Calculated properties

[r²SCAN+rVV10] palmierite-type Ba3Nb2O8(01-15) slab [R-3m, No. 166]: surface energy σ = 0.74 J m-2